compound; space group; theory; result; measured
Li3BN2; C2/c; r2SCAN+rVV10; "mass per unit volume 1.80 g/cm3; E_coh per atom 4.42 eV/atom"; Li3BN2 (α, tetragonal, P42212): density = 1.747 g/cm³ (calculated from X-ray cell)
Be(OH)F; Pna21; HSE06 hybrid DFT; theoretical energy band gap 9.02 eV; -